Computed values

* Cl-passivated Si(001)-2×1, band of the rock of GeH3 bonded to Ge (2 modes per cell) at the reacting site after the step GeH4(g) + Cl* → GeH3* + HCl(g) (at a surface Ge atom next to Si), 2.4 nm² cell: PBEsol (remark: not checked against measurements; the product may have lower forms; rough, from few k-points) infrared intensity per cell, sum of the two in-plane polarizations 24 km/mol